DFT results

| crystal | symmetry | case | theory | remark | result |
|---|---|---|---|---|---|
| wurtzite aluminum nitride | - | interstitial palladium atom (Pd$_{\mathrm{i}}$) | r2SCAN with HSE06 band edges | a lower state may be missing; less sure for a partly filled d or f shell; a charge may not be stable; the host's gap may be too narrow | (0/2−) thermodynamic transition level above the valence band edge 5.57 eV; (0/2−) thermodynamic transition level below the conduction band edge 0.03 eV |
| Pt(111)/w-Al$_{0.67}$Sc$_{0.33}$N(0001)/Pt(111) capacitor in short circuit | - | 8 cation planes thick, ordered alloy with zigzag chains of the rarer cation, at -2% biaxial strain, fcc Pt strained to fit the film, abrupt single-domain model | LDA on r2SCAN+rVV10 geometries | the same calculation in HSE06 missed its lab check | electron Schottky barrier height with polarization pointing away from the interface 1.73 eV; electron barrier height for polarization directed toward the interface 2.09 eV; p-type SBH (polarization away from the interface) 1.32 eV; hole barrier Φ$_h$ at the interface with positive bound polarization charge 0.95 eV |
| ruthenium (Ru) | #194 | kink in the densely packed steps, which alternate between type A and type B, on the (0001) facet, unreconstructed, from vicinal (-1 3 -2 18), kink spacing 6.7 Å, terrace width 8.4 Å, averaged over A and B steps and over Ru atoms with coordination number 7 (cutoff 3.15 Å) | GGA-PBEsol | - | z − z$_{bulk}$ (z along the outward normal of the vicinal surface) -0.15 Å; mean bond strain with respect to the bulk crystal -2.6 %; centre of the occupied d band (ε$_d$ − E$_F$) -2.58 eV |
| AlP | F-43m | Ge on Al's site at the intrinsic stacking fault on (111), charge +1, relative to its site in the bulk on the polar fault's lower-energy side | PBEsol on rescaled r2SCAN geometries (VASP) | not checked against measurements; uncertain by about 0.005 eV from the potential step across the fault | E$_{seg}$ (hexagonal stacking, 0.4 Å from the fault midplane toward the cation face) 0.055 eV; relative defect energy ΔE at a hexagonal (h) site 2.8 Å from the fault mid-plane towards the anion-polar face 0.071 eV; site energy at 3.6 Å from the fault center toward the cation face (cubic stacking) 0.020 eV |
| anatase TiO2 with 2 Sc for Ti and 2 interstitial Li in 8 formula units | - | lowest arrangement found, stress-free, space group P-1, the ideal anatase cell's axes a ≤ b | GGA-PBEsol | not checked against measurements; functionals give different space groups | lattice constant a 3.878 Å; lattice constant b 3.909 Å; lattice parameter c 9.503 Å; V/Z 36.01 Å3; maximum absolute deviation of the lattice angles α, β, γ from 90° 0.5 deg |
| bare (0001)-oriented β-Si$_3$N$_4$ surface | - | surface N atom (bonded to H and 2 Si; 0.3 Å below the adsorbate-free surface's top heavy atom) beside reacted HBr (split into Br (on Si) and H (on N)), θ = 0.67 nm⁻² | r2SCAN ΔSCF on r2SCAN+rVV10 geometries | its lab check passed, but had no case like this; the surface is metastable, as it has a lower form; other products may be lower | N 1s binding energy (referenced to the vacuum level of the adsorbate-free surface, calibrated to one measured line) 403.51 eV; N 1s binding energy shift relative to the substrate peak 0.88 eV; N 1s XPS shift due to initial-state effects, measured from the substrate's own peak 0.36 eV; final-state component of the N 1s CLS (referenced to the substrate line) 0.52 eV |
| gaseous MoPhF5 | - | name: pentafluoro(phenyl)molybdenum | ωB97X-D3(BJ) | - | maximum bond angle θ(F-Mo-F) 158 deg |
| clean (111) surface of iridium | - | Cl atom (bonded to 3 Ir of the surface) of reacted BCl3 (split into BCl2 (on Ir) and Cl (on Ir)), θ = 0.98 nm⁻² | RPBE ΔSCF on r2SCAN+rVV10 geometries | its lab check passed, but had no case like this; other products may be lower | E$_B$(Cl 2p3/2) (E$_F$ = 0, calibrated to one experimental line) 198.83 eV |